When the reaction MoO2(acac)2* + O* → MoO2(CH3C(O)CC(CH3)O)(acac)* + OH* on Mo(110) (acac: acetylacetonate) is calculated with RPBE//rev-vdW-DF2, the Ea relative to separately adsorbed reactants is 1.25 eV. When the reaction Ir(cod)* + O* → Ir(cyclo[CCH2CH2CHCHCH2CH2CH])* + OH* on Ir(211) (cod: 1,5-cyclooctadiene) is calculated with RPBE//rev-vdW-DF2, the Ea relative to separately adsorbed reactants is 1.16 eV.